DFT results

| formula | symmetry | functional | remark | enthalpy of formation [eV atom⁻¹] | expt. |
|---|---|---|---|---|---|
| RuPtP | F$\bar{4}$3m | HSE06 hybrid DFT | - | -0.66 | - |
| ordered Cd$_{0.8}$Mg$_{0.2}$S | I$\bar{4}$m2 | DFT-LDA | - | -0.82 | - |
| Na$_{2}$PtO$_{2}$ | P$\bar{3}$m1 | HSE06 hybrid DFT | doubtful: it includes the strain energy of another functional's geometry | -0.53 | - |
| NaLiCd3O4 | Cm | DFT (PBEsol) | - | -1.22 | - |
| ordered ZnSe$_{0.125}$Te$_{0.875}$ | P$\bar{4}$m2 | DFT (PBEsol) | - | -0.43 | - |
| NbSnO$_{4}$ | P2$_{1}$3 | DFT (PBEsol) | doubtful: two programs disagree under PBEsol | -1.95 | - |
| In$_{4}$Al$_{3}$As$_{2}$Sb$_{5}$ | R3m | HSE06 hybrid DFT | - | -0.27 | - |
| VNb$_{2}$TaC$_{4}$ | Pmm2 | PET-OMat-S (machine-learned potential) | - | -0.51 | - |
| PbZn3TeSe3 | Pm | DFT (PBEsol) | - | -0.45 | - |
| MnV$_{4}$W | F$\bar{4}$3m | MACE-MPA-0 (machine-learned potential) | - | 0.08 | - |
| Ag$_{3}$BiSe$_{4}$ | P$\bar{4}$3m | MS2 | - | 0.02 | - |
| NbPt$_{4}$ | I4/m | DFT-LDA | - | -0.55 | - |
| AgNbO3 | P4mm | DFT-LDA | - | -2.11 | - |
| Fe$_{5}$Ir | Cmmm | PET-OMat-S (machine-learned potential) | - | -0.03 | - |
| zinc diarsenide | Pna2$_{1}$ | HSE06 hybrid DFT | - | -0.24 | ZnAs2 (P21/c): formation enthalpy -7.6 kcal/mol (298 K) |
| ScZnGaAl | Pmmm | DFT-LDA | - | -0.52 | - |
| HgAlSBr | Cm | MACE-MPA-0 (machine-learned potential) | doubtful: it relaxed to a cell whose proportions differ from the given one's by over 8% | -0.85 | - |
| KNaLiP | R3m | DFT-LDA | - | -0.46 | - |
| ordered Ba$_{0.5}$Sr$_{0.5}$ZnSi$_{0.5}$Sn$_{0.5}$ | P3m1 | r2SCAN meta-GGA | - | -0.53 | - |
| ordered Si$_{3}$Sn$_{0.5}$Ge$_{1.5}$C | Fmm2 | r2SCAN meta-GGA | - | 0.30 | - |
| LaAuAs | P3m1 | RPA@r2SCAN | doubtful: it includes the strain energy of another functional's geometry | -1.00 | - |
| ScCuAg | I4mm | HSE06 hybrid DFT | - | -0.27 | - |
| ordered Cd$_{0.4}$Zn$_{0.6}$S$_{0.6}$Te$_{0.4}$ | R3m | HSE06 hybrid DFT | - | -0.69 | - |
| ScInAl2N4 | P-4m2 | BLYP | - | -1.09 | - |
| ScAuSn | P6$_{3}$mc | LAK | doubtful: it includes the strain energy of another functional's geometry | -0.60 | - |
| Mo4ZnGaC2 | P-6m2 | SOGGA11 | - | -0.21 | - |
| β-cristobalite aluminium orthophosphate | F$\bar{4}$3m | OFR2 | - | -2.56 | AlPO4 (berlinite, hexagonal, P3121): formation enthalpy -1734 kJ/mol (298 K) |
| TeCl | C2/m | DFT-LDA | - | -0.47 | - |
| CoNiGeSi | Pmc2$_{1}$ | r2SCAN+rVV10 | - | -0.31 | - |
| Al3B2As5 | Imm2 | DFT-LDA | doubtful: it includes the strain energy of another functional's geometry | -0.14 | - |
| VSi | P2$_{1}$3 | PET-MAD-S 1.6 (machine-learned potential) | - | -0.48 | - |
| ordered HgS$_{0.5}$Se$_{0.25}$Te$_{0.25}$ | P$\bar{4}$m2 | DFT (PBEsol) | - | -0.17 | - |